Computed values

| compound | symmetry | system | theory | remark | result |
|---|---|---|---|---|---|
| Al₂SbAs | P-4m2, no. 115 | tantalum-for-aluminum substitution, ordered phase of the alloy | DD-RSH-CAM | - | emission width at 300 K (electron capture at charge +1) 0.20 eV |
| anti-aligned CdI₂ bilayer in the AbC AcB registry | - | stacking sequence read from the bottom up, capital letters denote anions | r2SCAN+rVV10 | not checked against measurements | valence band maximum relative to the vacuum above (at 0.18 of the way from Γ to M) -6.588 eV; share of the valence band maximum on layer 1 from the bottom 52 %; share of the valence band maximum on layer 2 from the bottom 48 %; conduction band minimum relative to the vacuum above (at M) -3.827 eV; share of the conduction band minimum on layer 1 from the bottom 41 %; share of the conduction band minimum on layer 2 from the bottom 59 % |
| reaction Si₂Cl₆* → SiCl₂SiCl₃* + Cl* on Si-terminated CoSi₂(111) precovered with 3.4 (Cp) per nm² | - | cell cross-section 1.49 nm^2 | harmonic transition-state theory on rev-vdW-DF2 | this method missed its lab check on clean surfaces' barriers; the surface itself rearranges; the search may have missed a lower arrangement of the layer; the barrier may be too low, as DFT didn't follow the whole path; may be too fast, as any rise to the separated fragments isn't counted | log10 of the forward rate constant in s⁻¹ (200 °C) 0.0; log10 of the forward rate constant in s⁻¹ (300 °C) 2.3; log10 of the forward rate constant in s⁻¹ (400 °C) 3.9; log10 of the reaction probability per collision from the gas (300 °C, if the layer doesn't block it) -10.4 |
| amorphous InGaZnO₄ (a-InGaZnO₄) | - | O atom (bonded to 1 In, 1 Ga and 1 Zn; 1.76 Å from the defect) at interstitial H (charge +1; as a hydroxyl; nearest metals Ga at 2.3 Å, In at 2.5 Å, Zn at 2.5 Å, In at 2.8 Å and In at 3.4 Å) | r2SCAN | such values missed their lab check; a learned potential made the glass; includes a lasting rearrangement of the glass | quadrupole coupling C_Q of ¹⁷O 3.90 MHz; field-gradient asymmetry η 0.68 |